Within r²SCAN + spin-orbit coupling, Ag3InZrTe4 (P-43m) is found to have an energy separation of the spin-split valence bands of 19 meV, a CB spin splitting of 23 meV and a spin-splitting strength α in the conduction band of 0.29 eV Å.
ScRhZn4 (F-43m) was studied in r²SCAN + spin-orbit coupling, where its energy separation of the spin-split valence bands equals 12 meV, its CB spin splitting equals 4 meV and its spin-splitting strength α in the conduction band equals 0.10 eV Å.
KSiBO4 (P31c) was studied in r²SCAN + spin-orbit coupling, where its energy separation of the spin-split valence bands equals 0.00 meV and its CB spin splitting equals 0.00 meV.
Within r²SCAN + spin-orbit coupling, BaSrYNbO6 (F-43m) is found to have an energy separation of the spin-split valence bands of 0.00 meV, a conduction-band spin-orbit splitting ΔSO of 0.077 eV and a CB spin splitting of 0.00 meV.
Within r²SCAN + spin-orbit coupling, CsTl2PbBr5 (Immm) is found to have an energy separation of the spin-split valence bands of 0.00 meV, a valence-band spin-splitting coefficient α of 0.00 eV Å, a CB spin splitting of 0.00 meV and a spin-splitting strength α in the conduction band of 0.00 eV Å.
C12H10B2N2O2 (P2_1/c) was studied in r²SCAN + spin-orbit coupling, where its energy separation of the spin-split valence bands equals 0.00 meV, its valence-band spin-splitting coefficient α equals 0.00 eV Å, its CB spin splitting equals 0.00 meV and its spin-splitting strength α in the conduction band equals 0.00 eV Å.
Within r²SCAN + spin-orbit coupling, C3H14F5N (P-1) is found to have an energy separation of the spin-split valence bands of 0.00 meV, a valence-band spin-splitting coefficient α of 0.00 eV Å, a CB spin splitting of 0.00 meV and a spin-splitting strength α in the conduction band of 0.00 eV Å.
Within r²SCAN + spin-orbit coupling, SrLaAuO3 (Cmcm) is found to have an energy separation of the spin-split valence bands of 0.00 meV, a valence-band spin-splitting coefficient α of 0.00 eV Å, a CB spin splitting of 0.00 meV and a spin-splitting strength α in the conduction band of 0.00 eV Å.
Within r²SCAN + spin-orbit coupling, Ra2HgO2Br2 (C2/m) is found to have an energy separation of the spin-split valence bands of 0.00 meV, a valence-band spin-splitting coefficient α of 0.00 eV Å, a CB spin splitting of 0.00 meV and a spin-splitting strength α in the conduction band of 0.00 eV Å.
Fr2TlAlCl6 (Fm-3m) was studied in r²SCAN + spin-orbit coupling, where its energy separation of the spin-split valence bands equals 0.00 meV, its valence-band spin-splitting coefficient α equals 0.00 eV Å, its CB spin splitting equals 0.00 meV and its spin-splitting strength α in the conduction band equals 0.00 eV Å.
Within r²SCAN + spin-orbit coupling, InAlW2O8 (P-3m1) is found to have an energy separation of the spin-split valence bands of 0.00 meV, a valence-band spin-splitting coefficient α of 0.00 eV Å, a CB spin splitting of 0.00 meV and a spin-splitting strength α in the conduction band of 0.00 eV Å.
NbP2S8 (P-4n2) was studied in r²SCAN + spin-orbit coupling, where its energy separation of the spin-split valence bands equals 0.00 meV and its CB spin splitting equals 0.00 meV.
Within r²SCAN + spin-orbit coupling, BaAl2TeO6 (C2/c) is found to have an energy separation of the spin-split valence bands of 0.00 meV, a valence-band spin-splitting coefficient α of 0.00 eV Å, a CB spin splitting of 0.00 meV and a spin-splitting strength α in the conduction band of 0.00 eV Å.
Within r²SCAN + spin-orbit coupling, BaTiO3 (C2221) is found to have an energy separation of the spin-split valence bands of 0.00 meV and a CB spin splitting of 0.00 meV.
Within r²SCAN + spin-orbit coupling, KLiSnF6 (P-31c) is found to have an energy separation of the spin-split valence bands of 0.00 meV, a valence-band spin-splitting coefficient α of 0.00 eV Å, a CB spin splitting of 0.00 meV and a spin-splitting strength α in the conduction band of 0.00 eV Å.
CuAuSeS3 (P21/m) was studied in r²SCAN + spin-orbit coupling, where its energy separation of the spin-split valence bands equals 0.00 meV, its valence-band spin-splitting coefficient α equals 0.00 eV Å, its CB spin splitting equals 0.00 meV and its spin-splitting strength α in the conduction band equals 0.00 eV Å.
Within r²SCAN + spin-orbit coupling, C16H15BrN2OS2 (P-1) is found to have an energy separation of the spin-split valence bands of 0.00 meV, a valence-band spin-splitting coefficient α of 0.00 eV Å, a CB spin splitting of 0.00 meV and a spin-splitting strength α in the conduction band of 0.00 eV Å.
BiAlO3 (R-3c) was studied in r²SCAN + spin-orbit coupling, where its energy separation of the spin-split valence bands equals 0.00 meV, its valence-band spin-splitting coefficient α equals 0.00 eV Å, its CB spin splitting equals 0.00 meV and its spin-splitting strength α in the conduction band equals 0.00 eV Å.
Within r²SCAN + spin-orbit coupling, C6PF15 (R-3) is found to have an energy separation of the spin-split valence bands of 0.00 meV, a valence-band spin-splitting coefficient α of 0.00 eV Å, a CB spin splitting of 0.00 meV and a spin-splitting strength α in the conduction band of 0.00 eV Å.
Fr2CuScCl6 (Fm-3m) was studied in r²SCAN + spin-orbit coupling, where its energy separation of the spin-split valence bands equals 0.00 meV, its valence-band spin-splitting coefficient α equals 0.00 eV Å, its CB spin splitting equals 0.00 meV and its spin-splitting strength α in the conduction band equals 0.00 eV Å.
Within r²SCAN + spin-orbit coupling, C18H16BrNO4 (P2_1) is found to have an energy separation of the spin-split valence bands of 2 meV and a CB spin splitting of 1 meV.
RbCdB3O6 (C2/c) was studied in r²SCAN + spin-orbit coupling, where its energy separation of the spin-split valence bands equals 0.00 meV, its valence-band spin-splitting coefficient α equals 0.00 eV Å, its CB spin splitting equals 0.00 meV and its spin-splitting strength α in the conduction band equals 0.00 eV Å.
LiAtO3 (P63) was studied in r²SCAN + spin-orbit coupling, where its energy separation of the spin-split valence bands equals 56 meV, its valence-band spin-splitting coefficient α equals 0.22 eV Å, its CB spin splitting equals 160 meV and its spin-splitting strength α in the conduction band equals 1.2 eV Å.
Within r²SCAN + spin-orbit coupling, X2-Sc2SiO5 (C2/c) is found to have an energy separation of the spin-split valence bands of 0.00 meV, a valence-band spin-splitting coefficient α of 0.00 eV Å, a CB spin splitting of 0.00 meV and a spin-splitting strength α in the conduction band of 0.00 eV Å.
Rb2TlNbS4 (I-4) was studied in r²SCAN + spin-orbit coupling, where its energy separation of the spin-split valence bands equals 0.00 meV, its CB spin splitting equals 4 meV and its spin-splitting strength α in the conduction band equals 0.14 eV Å.
InSeBr (C2/m) was studied in r²SCAN + spin-orbit coupling, where its energy separation of the spin-split valence bands equals 0.00 meV, its valence-band spin-splitting coefficient α equals 0.00 eV Å, its CB spin splitting equals 0.00 meV and its spin-splitting strength α in the conduction band equals 0.00 eV Å.
Ag3BiS3 (R3c) was studied in r²SCAN + spin-orbit coupling, where its energy separation of the spin-split valence bands equals 0.00 meV, its valence-band spin-splitting coefficient α equals 0.08 eV Å and its CB spin splitting equals 390 meV.
C13H14N4O4 (P-1) was studied in r²SCAN + spin-orbit coupling, where its energy separation of the spin-split valence bands equals 0.00 meV, its valence-band spin-splitting coefficient α equals 0.00 eV Å, its CB spin splitting equals 0.00 meV and its spin-splitting strength α in the conduction band equals 0.00 eV Å.
Fr2PtH4 (I4/mmm) was studied in r²SCAN + spin-orbit coupling, where its energy separation of the spin-split valence bands equals 0.00 meV, its valence-band spin-splitting coefficient α equals 0.00 eV Å, its CB spin splitting equals 0.00 meV and its spin-splitting strength α in the conduction band equals 0.00 eV Å.
Li2HgCl4 (P-42m) was studied in r²SCAN + spin-orbit coupling, where its energy separation of the spin-split valence bands equals 0.00 meV and its CB spin splitting equals 0.00 meV.
C5H4CuNS (C2/c) was studied in r²SCAN + spin-orbit coupling, where its energy separation of the spin-split valence bands equals 0.00 meV, its valence-band spin-splitting coefficient α equals 0.00 eV Å, its CB spin splitting equals 0.00 meV and its spin-splitting strength α in the conduction band equals 0.00 eV Å.
La6WO12 (R-3) was studied in r²SCAN + spin-orbit coupling, where its energy separation of the spin-split valence bands equals 0.00 meV, its valence-band spin-splitting coefficient α equals 0.00 eV Å, its CB spin splitting equals 0.00 meV and its spin-splitting strength α in the conduction band equals 0.00 eV Å.